Computed values

Zr2Sb [I4/mmm] by DFT (PBEsol) -> volume 21.9 Å³/atom
CaMgPd₂Si₂ [P3̄m1] by PET-OMAD-S (machine-learned potential) -> volume 17.8 Å³/atom
LaYBi₂ [R3̄m], under biaxial strain of -0.5% in the (101̄0) plane by MACE-MPA-0 (machine-learned potential) -> volume 34.2 Å³/atom
Mg₃Zr₂ [R3̄m], under biaxial strain of +1% in the (0001) plane by PET-MAD-S 1.6 (machine-learned potential) -> volume 23.7 Å³/atom